DFT results

rMS-RPBEl gives tetragonal WV$_2$ in I4/mmm (lattice fixed to that of Ta$_2$W) a DOS near E$_F$ (about ±0.2 eV) of 1.540 states/eV per atom and a Fermi velocity averaged over the Fermi surface of 2.984 10⁵ m/s.